Calculated properties

Bi at a Σ = 13 (431)[-111] symmetric tilt GB in body-centred cubic Mo, one segregated atom for every 1.01 nm² of boundary; r2SCAN meta-GGA (remark: this method missed its lab check); min E_seg vs. substitutional solute in bulk Mo (E_seg < 0: segregation favored): -1.34 eV